We ran r²SCAN on HfPdAu₂ (Pmmn) and found that its density of states N(E) averaged over approximately E_F ± 0.2 eV is 0.368 states/eV per atom. When LaYAgCu(110) (F4̄3m) (5.1 Å film) is calculated with PBEsol, the density of states N(E) averaged over approximately E_F ± 0.2 eV is 1.416 states/eV per atom. We ran HSE12 on Ti₅Ru₄Rh(110) (P4/mmm) (4.3 Å film) and found that its density of states N(E) averaged over approximately E_F ± 0.2 eV is 0.457 states/eV per atom. We ran HSE06 on Y₂GeSb (Cmcm) and found that its density of states N(E) averaged over approximately E_F ± 0.2 eV is 0.281 states/eV per atom. When a (001) film of TiTa2Ge6 (about 14 Å thick ({0001} on the underlying hexagonal axes), with Mo for the outermost Ta) is calculated with PBEsol, the density of states N(E) averaged over approximately E_F ± 0.2 eV is 0.661 states/eV per atom. When TbNiAl₂ (Cmcm) is calculated with PBEsol, the density of states N(E) averaged over approximately E_F ± 0.2 eV is 2.341 states/eV per atom, the spin polarization ratio near the Fermi energy is -82.57 % and the maximum atom-resolved spin moment is 5.940 μ_B. When TiNb2Si6 (C222) is calculated with r²SCAN, the density of states N(E) averaged over approximately E_F ± 0.2 eV is 0.242 states/eV per atom. When Rh₂ZnIn₅(001) (P4₂/m) (7.1 Å film) is calculated with HSE06, the density of states N(E) averaged over approximately E_F ± 0.2 eV is 0.352 states/eV per atom. When MnPtCuAl(110) (F4̄3m) (10.6 Å film) is calculated with mBEEF, the density of states N(E) averaged over approximately E_F ± 0.2 eV is 0.410 states/eV per atom, the spin polarization ratio near the Fermi energy is -15.36 % and the maximum atom-resolved spin moment is 4.194 μ_B. We ran r²SCAN on LiRuO₃(001) (Pnma) (10.0 Å film) and found that its density of states N(E) averaged over approximately E_F ± 0.2 eV is 0.468 states/eV per atom. We ran AM05 on Sc₂PdAg(110) (Fm3̄m) (9.4 Å film) and found that its density of states N(E) averaged over approximately E_F ± 0.2 eV is 0.875 states/eV per atom. When YScSb₂(112̄0) (P3̄m1) (12.6 Å film) is calculated with LDA, the density of states N(E) averaged over approximately E_F ± 0.2 eV is 0.219 states/eV per atom. We ran HSE06 on W₄Mo₂C₃(010) (Cm) (13.5 Å film) and found that its density of states N(E) averaged over approximately E_F ± 0.2 eV is 0.498 states/eV per atom. We ran HSE12s on YNi₂In(101̄0) (P6₃/mmc) (7.5 Å film) and found that its density of states N(E) averaged over approximately E_F ± 0.2 eV is 0.565 states/eV per atom. We ran OFR2 on NbPt₂ (Immm) and found that its density of states N(E) averaged over approximately E_F ± 0.2 eV is 0.556 states/eV per atom and its avg. Fermi velocity v_F is 6.097 10⁵ m/s. We ran MS-B86bl on KRh2P2 (I4/mmm) and found that its density of states N(E) averaged over approximately E_F ± 0.2 eV is 0.278 states/eV per atom. When La₃Ni₂Ge₂(100) (Immm) (6.4 Å film) is calculated with PBEsol, the density of states N(E) averaged over approximately E_F ± 0.2 eV is 0.926 states/eV per atom. We ran LDA on VO₂(110) (I4/m) (14.1 Å film) and found that its density of states N(E) averaged over approximately E_F ± 0.2 eV is 0.412 states/eV per atom, its spin polarization ratio near the Fermi energy is 94.89 % and its maximum atom-resolved spin moment is 1.079 μ_B. When Ag₄Zn₅Al (P4/mmm) is calculated with HISS, the density of states N(E) averaged over approximately E_F ± 0.2 eV is 0.243 states/eV per atom. When D019 Fe₃Ge(101̄1) (6.0 Å film) is calculated with r²SCAN, the density of states N(E) averaged over approximately E_F ± 0.2 eV is 0.645 states/eV per atom, the spin polarization ratio near the Fermi energy is -33.06 % and the maximum atom-resolved spin moment is 2.990 μ_B. When Nb₃N₂(101̄1) (R3̄c) (8.7 Å film) is calculated with HISS, the density of states N(E) averaged over approximately E_F ± 0.2 eV is 0.203 states/eV per atom. When CaY₂Au₃(101) (P4/mmm) (10.1 Å film) is calculated with HSE06, the density of states N(E) averaged over approximately E_F ± 0.2 eV is 0.595 states/eV per atom. When the (110) surface of TaCu2Al (P4mm) (8.0 Å film) is calculated with WC, the density of states N(E) averaged over approximately E_F ± 0.2 eV is 0.603 states/eV per atom. When AgInSn₃(110) (C2/m) (12.7 Å film) is calculated with r2SCAN+SOC, the density of states N(E) averaged over approximately E_F ± 0.2 eV is 0.365 states/eV per atom. We ran HSE06 on LaPdAg₂In₄(101̄0) (R3̄m) (4.0 Å film) and found that its density of states N(E) averaged over approximately E_F ± 0.2 eV is 0.626 states/eV per atom. We ran PBEsol on the (001) surface of CrNi4 (I4/m) (6.9 Å film) and found that its density of states N(E) averaged over approximately E_F ± 0.2 eV is 1.670 states/eV per atom, its spin polarization ratio near the Fermi energy is 12.78 % and its maximum atom-resolved spin moment is 2.749 μ_B. When In2Se (P63/mmc) is calculated with PBEsol, the density of states N(E) averaged over approximately E_F ± 0.2 eV is 0.338 states/eV per atom. When the (0001) surface of TaW2Mo2 (R-3m) (13.7 Å film) is calculated with r²SCAN, the density of states N(E) averaged over approximately E_F ± 0.2 eV is 0.707 states/eV per atom. We ran LDA on CoAlGe(100) (P4/nmm) (9.7 Å film) and found that its density of states N(E) averaged over approximately E_F ± 0.2 eV is 0.559 states/eV per atom and its maximum atom-resolved spin moment is 0.000 μ_B. We ran HISS on Mg₅Y (P4/mmm) (remark: doubtful) and found that its density of states N(E) averaged over approximately E_F ± 0.2 eV is 0.340 states/eV per atom. When BaMnP(100) (P4/nmm) (3.8 Å film) is calculated with PBEsol, the density of states N(E) averaged over approximately E_F ± 0.2 eV is 0.873 states/eV per atom and the maximum atom-resolved spin moment is 2.256 μ_B. When a (10-10) film of CrGe (about 12 Å thick, with Pb for the outermost Ge) is calculated with r²SCAN (remark: doubtful), the density of states N(E) averaged over approximately E_F ± 0.2 eV is 0.683 states/eV per atom, the spin polarization ratio near the Fermi energy is 19.93 % and the maximum atom-resolved spin moment is 2.900 μ_B.